In₀.₁₈₇₅Al₀.₅Ga₀.₃₁₂₅As₀.₄₃₇₅Sb₀.₅₆₂₅/InAs interface on a (001) InAs substrate by HSE06 + spin-orbit coupling => electron barrier from the first layer into the second -1.000 eV, hole barrier from the first layer into the second 0.244 eV, calculated first layer's gap 1.056 eV, calculated second layer's gap 0.300 eV